When Rb3Fe2CoF9 [P4/mmm] is calculated with PBE+U, the heat of formation is -2.73 eV atom⁻¹.

When Mg2PtPd [Fm-3m] is calculated with PBE, the heat of formation is -0.80 eV atom⁻¹.

We ran SevenNet-0 (machine-learned potential) on Zn3Mn [Pm-3m] (remark: not the ground state) and found that its heat of formation is 0.00 eV atom⁻¹.

We ran PET-MAD-S 1.6 (machine-learned potential) on AuAg2CuIn [R3m] and found that its heat of formation is 0.08 eV atom⁻¹.